r2SCAN+U gives CsMnVO4 in P63 a lesser of the donor's d share of the valence edge and the acceptor's d share of the conduction edge of 49 %.